First-principles data

At the PBEsol ΔSCF on r2SCAN+rVV10 geometries level, a C atom (bonded to 2 H, O and C; one of 4 alike) of intact adsorbed Hf(OEt)4 on clean (0001) surface of ruthenium (surface coverage 0.63 nm⁻²) (remark: not checked against measurements) shows a core-level C 1s binding-energy shift (relative to C bonded to 2 H, O and C in gaseous Hf(OEt)4, after adding the adsorbate-free surface's work function) of -0.93 eV.

According to r2SCAN ΔSCF on r2SCAN+rVV10 geometries, a C atom (in CH3; bonded to 3 H, and to Ge of the surface) of reacted Pt(MeCp)Me3 (split into C8H13Pt (on Ge) and CH3 (on Ge)) on adsorbate-free Ge(100) with buckled Ge-Ge dimers in a p(2×2) arrangement (surface coverage 0.78 nm⁻²) (remark: not checked against measurements; other products may be lower) has a core-level C 1s binding-energy shift (relative to C bonded to 3 H and Pt in gaseous Pt(MeCp)Me3) of -0.86 eV, an initial-state part of the C 1s shift (relative to C bonded to 3 H and Pt in gaseous Pt(MeCp)Me3) of 0.70 eV and a final-state (screening) part of the C 1s shift (relative to C bonded to 3 H and Pt in gaseous Pt(MeCp)Me3) of -1.56 eV.

At the HSE06 ΔSCF on r2SCAN+rVV10 geometries level, a C atom (in C9H24HfN3; bonded to 3 H and N; one of 3 alike) of the adsorbed product of the step Hf(NEtMe)4 → Hf(NEtMe)3* + NEtMe* on bare monoclinic ZrO2(-111) (coverage 0.75 per nm²) (remark: not checked against measurements; the product may have lower forms) shows a core-level C 1s binding-energy shift relative to C bonded to 3 H and N in gaseous Hf(NEtMe)4, a mean over 4 such atoms of -0.21 eV.

At the r2SCAN ΔSCF on r2SCAN+rVV10 geometries level, a C atom (in C5H7O2; bonded to O and 2 C, and to Rh of the surface; one of 2 alike) of the adsorbed product of the step Cu(acac)2 → Cu(acac)* + acac* on clean (111) surface of rhodium (surface coverage 1.01 nm⁻²) (remark: not checked against measurements; the product may have lower forms) shows a work-function-corrected C 1s binding energy shift vs. C with 4 bonded H neighbours in CH4 vapour (Φ of the adsorbate-free surface added) of -0.75 eV, an initial-state C 1s binding energy shift (vs. C bound to 4 H in gaseous CH4, work function of the adsorbate-free surface added) of 3.66 eV and a final-state (FS) term of the C 1s CLS (ref. C bound to 4 H in CH4 gas, adsorbate-free surface WF added) of -4.41 eV.

According to PBEsol ΔSCF on r2SCAN+rVV10 geometries, a C atom (bonded to 3 C, and to O of the surface) of intact adsorbed (1,3-cyclohexadiene)(methylcyclopentadienyl)iridium on Ir(111) surface with a 1/4 ML (2×2) oxygen overlayer in fcc hollow sites (surface coverage 0.98 nm⁻²) (remark: not checked against measurements; partly dissociated, with a bond stretched by over 18%; a bond of the surface opens) has a core-level C 1s binding-energy shift (relative to C bonded to 3 C and Ir in gaseous Ir(MeCp)(chd), after adding the adsorbate-free surface's work function) of 0.70 eV.

According to HSE06 ΔSCF, a C atom (bonded to 4 Si at 1.88 Å; 3.1 Å from the defect's centre; 3.7 Å into the 4H-SiC from the interface) at a C vacancy (charge 0; 6.9 Å into the 4H-SiC from the interface) in a stack of SiO2 on (11-20)-oriented SiC (4H polytype) (remark: atoms' shifts narrowly missed their lab check; one small model of the interface) has a shift in the carbon 1s core-electron binding energy from its mean inside the pristine 4H-SiC of -0.03 eV.

At the r2SCAN ΔSCF on r2SCAN+rVV10 geometries level, a C atom (in CO; bonded to O, and to 4 W of the surface) of the adsorbed product of the step Co(C5H5)(CO)* → Co(C5H5)* + CO* (earlier: CoCp(CO)2 dissociates at its bond to CO) on clean (110) surface of tungsten (surface coverage 0.88 nm⁻²) (remark: not checked against measurements; the product may have lower forms) shows a C 1s binding energy shift vs. C bound to O and Co in gaseous CpCo(CO)2 (adsorbate-free surface's work function added) of -3.19 eV, an initial-state part of the C 1s shift (relative to C bonded to O and Co in gaseous CoCp(CO)2, after adding the adsorbate-free surface's work function) of 0.30 eV and a final-state (screening) part of the C 1s shift (relative to C bonded to O and Co in gaseous CoCp(CO)2, after adding the adsorbate-free surface's work function) of -3.49 eV.

At the CCSD(T) with a fixed core hole on r2SCAN+rVV10 geometries level, a C atom (bonded to 3 H and P; one of 3 alike) of gaseous trimethylphosphine (PMe3) (single molecule in vacuum) shows an E_B(C 1s) − E_B(C 1s of C bonded to 4 H in gas-phase CH4) of -0.56 eV.

At the r2SCAN ΔSCF on r2SCAN+rVV10 geometries level, a C atom (in C7H10Pt; bonded to H, 2 C and Pt) of reacted Pt(MeCp)Me3 (split into C7H10Pt (on Co) and 2 × CH3 (on Co)) on clean (0001) surface of cobalt (surface coverage 1.19 nm⁻²) (remark: not checked against measurements; other products may be lower) shows a core-level C 1s binding-energy shift (relative to C bonded to H, 2 C and Pt in gaseous Pt(MeCp)Me3, C-C 1.43 Å, C-Pt 2.33 Å, after adding the adsorbate-free surface's work function) of -0.80 eV, an initial-state part of the C 1s shift (relative to C bonded to H, 2 C and Pt in gaseous Pt(MeCp)Me3, C-C 1.43 Å, C-Pt 2.33 Å, after adding the adsorbate-free surface's work function) of 1.59 eV and a final-state (screening) part of the C 1s shift (relative to C bonded to H, 2 C and Pt in gaseous Pt(MeCp)Me3, C-C 1.43 Å, C-Pt 2.33 Å, after adding the adsorbate-free surface's work function) of -2.39 eV.

According to PBEsol ΔSCF on r2SCAN+rVV10 geometries, a C atom (bonded to 2 H, N and C; one of 2 alike) of intact adsorbed trimethyl(pyrrolidino)silane on (001)-oriented anatase TiO2 after surface hydroxylation (4.7 × 10¹⁴ terminal OH groups/cm²) (surface coverage 0.78 nm⁻²) (remark: not checked against measurements; the real surface's full reconstruction is left out; at best metastable, as a reacted form is lower) has a core-level C 1s binding-energy shift (relative to C bonded to 2 H, N and C in gaseous SiMe3(NC4H8)) of -0.60 eV.

According to PBEsol ΔSCF on r2SCAN+rVV10 geometries, a C atom (bonded to 3 H and N; C-N 1.51 Å) of intact adsorbed SiMe3(NMe2) on AlN(0001) slab with three F adatoms per four first-layer Al atoms (surface coverage 1.00 nm⁻²) (remark: not checked against measurements; the slab has an unscreened polarization field; a bond of the surface opens) has a C 1s CLS (reference: C bonded to 3 H and 1 N in gaseous TMSDMA) of 0.37 eV.

At the RPBE ΔSCF on r2SCAN+rVV10 geometries level, a C atom (in CH3; bonded to 3 H, and to Pt of the surface; one of 2 alike) of reacted GaMe3 (split into CH3Ga (on Pt) and 2 × CH3 (on Pt)) on clean (111) surface of platinum (surface coverage 0.94 nm⁻²) (remark: not checked against measurements; other products may be lower) shows a work-function-corrected C 1s BE shift (adsorbate-free surface Φ added) relative to C coordinated to 3 H and one Ga in trimethylgallium (TMG) vapor of -0.97 eV.

At the r2SCAN ΔSCF on r2SCAN+rVV10 geometries level, a C atom (bonded to 3 H and Al; one of 2 alike) of intact adsorbed AlMe2Cl on bare α-quartz SiO2(0001) surface closed by Si–O–Si bridges (surface coverage 0.70 nm⁻²) (remark: not checked against measurements) shows a C 1s core-level shift (CLS) referenced to C coordinated by 3 H and Al in the free AlMe2Cl molecule of -1.43 eV, an initial-state contribution to the C 1s core-level shift relative to C bonded to 3 H and Al in gaseous AlMe2Cl of -0.68 eV and a C 1s CLS final-state contribution (ref. C bonded to 3 H and Al, gaseous AlMe2Cl) of -0.75 eV.

At the HSE06 ΔSCF on r2SCAN+rVV10 geometries level, a C atom (in C2H5Zn; bonded to 3 H and C) of reacted ZnEt2 (split into C2H5Zn (on N) and C2H5 (on Si)) on clean (10-10) surface of β-Si3N4 (surface coverage 0.76 nm⁻²) (remark: not checked against measurements; other products may be lower) shows a C 1s CLS referenced to C bonded to 3 H and C in the free ZnEt2 molecule of -0.48 eV.

According to r2SCAN ΔSCF on r2SCAN+rVV10 geometries, a C atom (in C4H10Al; bonded to 2 H, C and Al; one of 2 alike) of reacted AlEt3 (split into C4H10AlF (with F from the slab, on F) and C2H5 (on Si)) on (2×1)-reconstructed Si(100) surface with each dimer atom capped by one F (surface coverage 0.85 nm⁻²) (remark: not checked against measurements; other products may be lower) has a ΔBE(C 1s) vs. C bonded to 2 H, C and Al in AlEt3(g) of -0.43 eV, an initial-state part of the C 1s binding-energy shift relative to C bonded to 2 H, C and Al in gaseous AlEt3 of 0.81 eV and a core-hole screening contribution to the C 1s BE shift, referenced to C bonded to 2 H, C and Al in gaseous Al(C2H5)3 of -1.24 eV.

According to PBEsol ΔSCF on r2SCAN+rVV10 geometries, a C atom (in C9H17N2Zr; bonded to 3 H and N; one of 4 alike) of the adsorbed product of the step O-H* + ZrCp(NMe2)3 → O-Zr(C5H5)(NMe2)2* + HNMe2 on hydroxylated m-HfO2(-111) slab with 2.3 singly coordinated and 2.3 bridge-bonded OH groups per nm² of surface (surface coverage 0.76 nm⁻²) (remark: not checked against measurements; the product may have lower forms) has a C 1s core-level shift (CLS) referenced to C with 3 H and one N as bonded neighbors in an isolated ZrCp(NMe2)3 molecule of -0.62 eV.